Computed values

At the HSE06+BSE level, trigonal LiAcFeH₆ in P3m1, trigonal (-0.5% strain applied along the [0001] axis) shows a ground-state direct-exciton binding energy of 0.655 eV. According to HSE06+BSE, trigonal RaMnTeO₆ in P312, trigonal (at 6 gigapascals) has a ground-state direct-exciton binding energy of 1.943 eV.